DFT results

Q: What does r2SCAN+SOC give for thallium substituting for aluminum (TlAl) in Ca3AuAl3Ge2 (P31m) (1 in 9)?
A: The DOS within ~0.4 eV of E_F is 0.168 states/eV per atom.

Q: What does r2SCAN give for zinc substituting for aluminum (ZnAl) (3-fold site) in LaRhAl5 (P4/mmm) (1 in 20)?
A: The DOS within ~0.4 eV of E_F is 0.277 states/eV per atom.

Task: estimate the LDA result for neutral antisite platinum on the rhodium sublattice (PtRh) in Rh2Pt (I4/mmm) (27-atom cell).
Answer: DOS within ~0.4 eV of E_F 1.554 states/eV per atom

Task: estimate the PBEsol result for Ti2Sn (P63/mmc).
Answer: DOS within ~0.4 eV of E_F 0.902 states/eV per atom

Q: What does PBEsol give for platinum substituting for gold (PtAu) (site 4 of 4) in Ca2Au8Sn (P-1) (1 in 24)?
A: The DOS within ~0.4 eV of E_F is 0.341 states/eV per atom.

Task: estimate the PBEsol result for La6IrCoPt2 (R3).
Answer: DOS within ~0.4 eV of E_F 0.781 states/eV per atom

Task: estimate the r2SCAN result for potassium substituting for lanthanum (KLa) in LaYIn6 (P4/mmm) (1 in 4).
Answer: DOS within ~0.4 eV of E_F 0.449 states/eV per atom

Q: What does r2SCAN give for P substituting for Se (site 1 of 3) in Cu3SbSe4 (Pmn21) (1 in 16)?
A: The DOS within ~0.4 eV of E_F is 0.339 states/eV per atom.